First-principles data

At the r²SCAN level, Sc$_2$RuCo [P4/mmm] shows a ΔH$_f$ of -0.44 eV/atom.

At the vdW-DF-cx level, SiSTe [R-3m] (remark: doubtful: it includes the strain energy of another functional's geometry) shows a ΔH$_f$ of -0.30 eV/atom.